With DD-PBE0 on HSE06 geometries, we obtain for interstitial C adjacent to a H interstitial (C_i–H_i) in 4H-silicon carbide (P6_3mc, #186) (4H polytype, charge 0, spin 1/2, about Cs symmetry, nucleus: Si with 4 C at 1.81 to 1.89 Å, 2.59 Å from the atom with the most spin, mean of 2 alike) (remark: the isotropic part lacks core polarization) an isotropic HFCC of ²⁹Si of -85.7 MHz and an anisotropic part b of the silicon-29 hyperfine interaction (where A∥ = a + 2b) of -7.15 MHz.

With RPBE//rev-vdW-DF2, we obtain for the reaction 5 MoCl4(g) + 16 SiHCl3(g) → Mo5Si3(s) + 13 SiCl4(g) + 16 HCl(g) (remark: this method missed its lab check, putting depositions too far uphill) a ZPE-uncorrected reaction energy (electronic energies only) of -1.12 eV, a ΔG at 200 °C with each gas at 1 bar of -4.31 eV, a ΔG at 300 °C with each gas at 1 bar of -4.93 eV and a ΔG at 400 °C with each gas at 1 bar of -5.54 eV.

Calculations on a C atom (bonded to 3 H and N; one of 6 alike) of intact adsorbed SiH(NMe2)3 on bare α-Al2O3(0001) (coverage 0.73 per nm²) with r2SCAN+rVV10 yield a minimum bond distance r_min(C–H) of 1.09 angstrom, a distance from C to its farthest bonded H neighbor of 1.11 angstrom, a C–N bond length of 1.44 angstrom and a perpendicular height above the outermost heavy atom of the adsorbate-free substrate of 2.5 angstrom.

Calculations on an In atom (neighbours O at 2.14, 2.24, 2.25, 2.28, 2.28 and 2.30 Å; nearest metal In at 3.33 Å; 5.19 Å from the defect) at an O vacancy holding one H (charge 0; as H on metal; the missing O was bonded to 2 Ga and 1 Zn; nearest metals Ga at 1.8 Å, Ga at 1.9 Å, Zn at 2.6 Å, Ga at 3.5 Å and Zn at 3.6 Å) in a-In–Ga–Zn–O with cation ratio In:Ga:Zn = 1:3:2 with HSE06 on r2SCAN geometries (remark: not checked against measurements; a learned potential made the glass; this method's Ga and In couplings were 30 to 70% too small in two measured radicals; the isotropic part lacks core polarization; this form is never the stable one in HSE06) yield an isotropic part of the ¹¹⁵In hyperfine tensor of 53.5 MHz, a principal hyperfine parameter Aii of ¹¹⁵In (smallest in magnitude) of 52.6 MHz, a ¹¹⁵In A-tensor principal value (middle by absolute value) of 52.7 MHz and an A_max(¹¹⁵In) (hyperfine principal value of largest magnitude) of 55.1 MHz.

Calculations on Fe on Al's site in ScAl7N8 (Cm) (an ordered alloy, on the 2a site with 4 N neighbours at a mean 1.91 Å) with r2SCAN with HSE06 band edges (remark: less sure for a partly filled d or f shell; a charge may not be stable; an unsure finite-size correction; the carriers may be the host's own; the host's gap may be too narrow; this method missed its lab check) yield a (3+/2+) triple donor level above the valence band of 0.05 eV and a (3+/2+) triple donor level below the conduction band of 5.29 eV.

With r2SCAN ΔSCF on r2SCAN+rVV10 geometries, we obtain for a Hf atom (in C9H17HfN2; bonded to 2 N and 5 C, and to 2 O of the surface) of the adsorbed product of the step O-H* + HfCp(NMe2)3 → O-Hf(C5H5)(NMe2)2* + HNMe2 on hydroxylated m-HfO2(-111) with terminal and bridging OH coverages of 2.3 and 2.3 nm⁻² (coverage 0.76 × 10¹⁴ cm⁻²) (remark: its lab check passed, but had no case like this; the product may have lower forms; less sure for a transition metal in a compound) a binding energy offset of the hafnium 4f7/2 photoemission peak from the substrate's own peak of -0.27 eV, a ΔBE_initial(Hf 4f7/2) vs. substrate peak of -0.11 eV and a relaxation contribution to the Hf 4f7/2 chemical shift with respect to the substrate peak of -0.16 eV.

With DFT (r2SCAN), we obtain for a Ga atom (bonded to 4 O; to 5 O without the defect; 3.23 Å from the defect) at an O vacancy holding two H (charge 0; as two H on metals; the missing O was bonded to 1 In, 1 Ga and 2 Zn; nearest metals Zn at 2.0 Å, Zn at 2.0 Å, Ga at 2.5 Å, In at 2.8 Å and Zn at 3.1 Å) in amorphous In-Ga-Zn oxide (In:Ga:Zn = 2:1:2) (remark: such values missed their lab check; a learned potential made the glass; includes a lasting rearrangement of the glass) a C_Q (e²qQ/h) of ⁷¹Ga of 21.9 MHz and a quadrupole asymmetry parameter η of 0.65.

Calculations on the reaction SiF2I2* → SiF2I* + I* on Si-terminated CoSi2(111) with RPBE//rev-vdW-DF2 (remark: the reactant is unbound in this method, so this means little) yield an energy barrier for the surface reaction from the adsorbed initial state of 0.67 eV.

With transition-state theory on rev-vdW-DF2//r2SCAN+rVV10, we obtain for the reaction HfCp(NMe2)3 → C11H22HfN3* + H* (by C-H scission, with the H going to the surface's N; HfCp(NMe2)3 = (cyclopentadienyl)tris(dimethylamido)hafnium) on pristine (100) surface of TiN (10 Pa gas pressure, 1.16 nm² cell) (remark: this method missed its lab check on sticking probabilities; crowded by its periodic images; with estimated vibrations) a log10 of the first-order rate constant for reaction of the adsorbed species, in s⁻¹, at 250 °C of 1.4.

With PBEsol + Boltzmann transport with a constant relaxation time, we obtain for LaPt4In (F-43m, #216) (r2SCAN-relaxed structure) (remark: the same calculation in r2SCAN missed its lab check on Hall coefficients for a constant mean free path; the mean Hall coefficient's sign depends on the scattering that is assumed) a 295 K ordinary Hall coeff. (low field, − for electrons, + for holes) of 2.66 ×10⁻¹⁰ m³/C.

With harmonic transition-state theory on optB88-vdW//rev-vdW-DF2, we obtain for the reaction SiH2I2* → SiH2I* + I* on Mo(110) (remark: the same calculation in rev-vdW-DF2 missed its lab check on barriers; it probably has a faster way to split; no saddle, as the path falls straight to the products; a reactant or product has no intact minimum; further bonds break past the saddle) a log10 of the reverse rate coefficient in s⁻¹ per surface site at 300 °C, for unit coverages of the reacting species of 8.6.

Calculations on the gas-phase dissociative electron attachment e⁻ + TeCl(SMe) → TeCl + SMe⁻ with r2SCAN-D4//ωB97X-D3(BJ) (remark: not checked against measurements) yield a thermodynamic threshold energy at 0 K of 0.51 eV.

Calculations on an O atom (bonded to 1 In, 1 Ga and 1 Zn at 1.84 to 2.11 Å) in amorphous InGaZnO4 of low density (5.24 g/cm³) (defect-free, quenched sample 1) with LAK on r2SCAN geometries (remark: such values missed their lab check; a learned potential made the glass) yield a ¹⁷O C_Q of 4.44 MHz.

With rev-vdW-DF2//r2SCAN+rVV10, we obtain for the reaction 1/2 F2(g) → F(surface) on F-covered GaN(10-10) at a coverage of 2.0 F atoms/nm², starting from the clean surface (0.99 nm² supercell) (remark: not checked against measurements) a mean energy of reaction for building up this coverage from zero of -2.68 eV.

With DFT (PBEsol), we obtain for the Al_Hf substitutional defect in the TiN(001)/m-HfO2(010)/TiN(001) heterostructure with 7.5 O/nm² in excess (monoclinic HfO2 region, 3.4 Å away from the last atomic plane of the electrode at interface 1, bonded to 7×O, 9.4×10¹³ cm⁻²) (remark: one site in one model; the defect moves or rebonds away from this site) a number of electrons transferred from the defect to the electrode (Bader) of -0.30 and a Bader charge of the Al atom of 2.54 e.

With DD-PBE0 on HSE06 geometries, we obtain for an O-on-N substitution adjacent to a P-on-Si substitution (O_N–P_Si) in beta-silicon nitride (charge +1, spin 1/2, on the N site with 3 Si at a mean 1.73 Å, about Cs symmetry, nucleus: P with 3 N at 1.65 to 1.66 Å, part of the defect and with the most spin) (remark: this charge is never the stable one; the isotropic part lacks core polarization) a ³¹P Fermi contact hyperfine constant of 2041 MHz and a dipolar ³¹P hyperfine coupling T (A∥ = A_iso + 2T) of 178 MHz.